| formula | symmetry | theory | result |
|---|---|---|---|
| ZrBrCl2 | Pmmn | r²SCAN+rVV10 | density 3.59 g/cm³; energy above competing phases 4 meV/atom; cohesive energy 4.46 eV/atom |
| ZrCo₂Be intermetallic | R-3m | DFT (PBE) | net moment 0.00 μB per atom |
| sodium magnesium chloride (Na₂MgCl₄) | Pbam | DFT (PBE) | bulk modulus 26 GPa |
| sodium lithium nickel fluoride (NaLiNiF₆) | P321 | r²SCAN+U | volume 11.5 Å³ per atom |
| CuBrCl₈ | P1 | DFT (PBE) | net moment 0.00 μB per atom |
| titanium vanadium antimonide (TiVSb) | I4/mmm | DFT (PBE) | net moment 0.00 μB per atom |
| Hg₂ReO₄(OH) | P-1 | r²SCAN+rVV10 | energy of formation -1.19 eV per atom |
| BiIrSe | R3 | r²SCAN+rVV10 | net moment 0.00 μB per atom |